- HfTiO$_{4}$ (P2$_{1}$/m): DFT-PBEsol volume per atom 18 Å3/atom